According to HSE06 (partly with r²SCAN force constants) + T-matrix and Boltzmann transport, Li on C's site in 4H-SiC in P63mc (4H polytype, quasi-cubic (k) C site, charge +3, Li relaxed off the site, like an interstitial beside a vacancy, no free-carrier scattering, 1e20 defects/cm³, averaged over directions) (remark: the same calculation in r2SCAN missed its lab check on dopants that give free carriers; from a small supercell, whose images affect the defect strongly) has a lattice thermal conductivity at 300 K with defect scattering from the mass difference only of 465 W m-1 K-1. At the r²SCAN + T-matrix and Boltzmann transport level, a Te$_{Si}$ center in Si-I (1×10²⁰ cm⁻³ of defects in the +2 charge state, neglecting phonon-carrier scattering) (remark: this method missed its lab check on dopants that give free carriers) shows a κ$_L$ (300 K, boundary MFP 20 nm) of 13.5 W m-1 K-1, a κ$_L$ (300 K, boundary MFP 100 nm) of 25.1 W m-1 K-1 and a κ$_L$ (300 K, boundary MFP 1000 nm) of 37.1 W m-1 K-1. According to HSE06 (partly with r²SCAN force constants) + T-matrix and Boltzmann transport, P on Al's site in wurtzite AlN in P63mc (charge -2, P relaxed off the site, no free-carrier scattering, 1e20 defects/cm³, averaged over directions) (remark: the same calculation in r2SCAN missed its lab check on dopants that give free carriers) has a lattice thermal conductivity at 300 K with defect scattering from the mass difference only of 334 W m-1 K-1. According to HSE06 (partly with r²SCAN force constants) + T-matrix and Boltzmann transport, the O vacancy in sapphire (Al$_2$O$_3$) (charge state +2, free-carrier scattering neglected, directionally averaged) (remark: the same calculation in r2SCAN missed its lab check on dopants that give free carriers; the defect's scattering is probably a little low; a lower structure may have been missed; this charge state may not be the stable one) has a lattice thermal conductivity at 300 K for a defect concentration of 1 × 10¹⁷ cm⁻³ of 37.3 W m-1 K-1, a phononic thermal conductivity at 300 K with 1 × 10¹⁸ defects per cubic centimeter of 37.2 W m-1 K-1, a lattice thermal conductivity κ$_l$ (300 K, 1e19 defects/cm³) of 36.5 W m-1 K-1, a lattice thermal conductivity (LTC) with 1 × 10^20 defects/cm^3 at T = 300 K of 31.1 W m-1 K-1 and a phonon thermal conductivity at 300 K and a defect density of 1 × 10²¹ cm⁻³ of 17.0 W m-1 K-1. At the PBEsol (partly with r²SCAN force constants) + T-matrix and Boltzmann transport level, an As$_{B}$ center in zinc blende BP (1 × 10²⁰ cm⁻³ defects in the +1 charge state, 1 unpaired electron each, excluding scattering by free carriers) (remark: the same calculation in r2SCAN missed its lab check on dopants that give free carriers; leaves out scattering by the defect's spin or reorientation; from a small supercell, whose images affect the defect strongly) shows a lattice thermal conductivity at 300 K with defect scattering from the mass difference only of 171 W m-1 K-1 and a κ$_{lat}$ at 300 K with the defect modeled as a pure force-constant perturbation of 215 W m-1 K-1. At the r²SCAN + T-matrix and Boltzmann transport level, a Mo$_{Ga}$ center in zinc blende GaAs in F-43m (defect density 1e20 cm-3, +1 charge state, 2 unpaired spins, electron-phonon scattering not included) (remark: this method missed its lab check on dopants that give free carriers; leaves out scattering by the defect's spin or reorientation) shows a lattice thermal conductivity at 300 K with defect scattering from the mass difference only of 39.8 W m-1 K-1. At the r²SCAN + T-matrix and Boltzmann transport level, C on In's site in zinc-blende InP in F-43m (charge +1, no free-carrier scattering) (remark: this method missed its lab check on dopants that give free carriers; the defect's scattering is probably a little low) shows a lattice thermal conductivity at 300 K for a defect concentration of 1 × 10¹⁷ cm⁻³ of 64.0 W m-1 K-1, a phononic thermal conductivity at 300 K with 1 × 10¹⁸ defects per cubic centimeter of 62.1 W m-1 K-1, a lattice thermal conductivity κ$_l$ (300 K, 1e19 defects/cm³) of 50.2 W m-1 K-1, a lattice thermal conductivity (LTC) with 1 × 10^20 defects/cm^3 at T = 300 K of 24.8 W m-1 K-1 and a phonon thermal conductivity at 300 K and a defect density of 1 × 10²¹ cm⁻³ of 10.1 W m-1 K-1. According to r²SCAN + T-matrix and Boltzmann transport, a Zn$_{i}$ center in rock salt MgO (q = +2, without phonon-carrier scattering) (remark: this method missed its lab check on dopants that give free carriers; the defect's scattering is probably a little low) has a lattice thermal conductivity at 300 K for a defect concentration of 1 × 10¹⁷ cm⁻³ of 53.7 W m-1 K-1, a phononic thermal conductivity at 300 K with 1 × 10¹⁸ defects per cubic centimeter of 53.1 W m-1 K-1, a lattice thermal conductivity κ$_l$ (300 K, 1e19 defects/cm³) of 48.6 W m-1 K-1, a lattice thermal conductivity (LTC) with 1 × 10^20 defects/cm^3 at T = 300 K of 31.5 W m-1 K-1 and a phonon thermal conductivity at 300 K and a defect density of 1 × 10²¹ cm⁻³ of 11.9 W m-1 K-1.